Computed values

| formula | symmetry | system | method | theoretical band gap [eV] | experiment |
|---|---|---|---|---|---|
| alpha-RhBi2 | - | (010) slab, slab thickness = 6.8 Å | HSE06 hybrid DFT | 0.3 | bulk RhBi2 (phase not stated): band gap 0 eV (a metal, no gap) |
| Au2MgSiS3Se | #8 | - | HSE06 hybrid DFT | 1.9 | - |
| Cu2Al | - | (001) surface slab, ~11 Å thick, outermost Al replaced by Ag | HISS | 0.0 | - |
| Nb4RhPt3 | P4/mmm | (110) surface, 5.9 Å film | r2SCAN meta-GGA | 0.0 | - |
| Co2ZnGe | P4/mmm | (110) surface, 4.0 Å film | optB86b-vdW | 0.0 | - |
| ZrTi2Se6 | #12 | nanosheet, 1 layer thick | rev-vdW-DF2 | 0.0 | - |
| double hexagonal close-packed iron monohydride | - | (11-20) slab, slab thickness = 6.5 Å | HISS | 0.0 | - |
| HfZr4C4 | I4/m | - | optPBE-vdW | 0.0 | - |